DFT results

rhombohedral TlSmSe₂ (space group R3̄m, No. 166); r²SCAN+rVV10; Tl 6s orbital occupancy per atom 1.9; normalized first moment of the occupied Tl 6s projected density of states about the VBM -4.89 eV; Tl 6p orbital occupancy per atom 0.9; Sm 5d orbital occupancy per atom 1.8; Se 4p orbital occupancy per atom 4.6; normalized first moment of the occupied Se 4p projected density of states about the VBM -2.58 eV
triclinic BeFe₂Br₈ (space group P1, No. 1); r²SCAN+U+rVV10; m*_DOS (electrons) 14 m_e; effective density of states at the conduction band edge at 300 K 1.3e+21 cm^-3; energy distance to the next-lowest conduction band with the same spin orientation 0.04 eV; hole effective mass mh* 5.5 m_e; density of states effective mass of holes 4.4 m_e; NV (300 K) 2.3e+20 cm^-3